Computed values

| Formula | Method | Remark | 200 °C forward rate constant, log10(k/s⁻¹) | 300 °C forward rate constant, log10(k/s⁻¹) | 400 °C forward rate constant, log10(k/s⁻¹) | log10 of the site-normalized backward rate constant in s⁻¹ at unit coverages, 300 °C | log10 of the probability of reaction per surface impingement from the gas at 300 °C |
|---|---|---|---|---|---|---|---|
| surface step cyclo[C(CH2)CHCHCHCH]* → cyclo[C(CH)CHCHCHCH]* + H* on the Ni-terminated δ-Ni2Si(100) surface, axes b < a < c | harmonic transition-state theory on r2SCAN+rVV10//rev-vdW-DF2 | the same calculation in rev-vdW-DF2 missed its lab check on barriers | 1.1 | 3.2 | 4.7 | 7.5 | 0.0 |